Simulation summary

Q: What does LDA + Kubo-Greenwood on PBEsol geometries give for chemical (antisite) disorder in tetragonal titanium trialuminide (Al3Ti) in I4/mmm (D0₂₂, LRO parameter 0.50 (1 = perfect order, 0 = random), FM starting configuration, no lattice vibrations, orientation-averaged, spin channels conducting in parallel) (remark: not checked against measurements; spin mixing could raise it; a cell changed shape, which a film might not allow; relaxed without spin)?
A: The residual (zero-temperature) resistivity is 145 μΩ cm.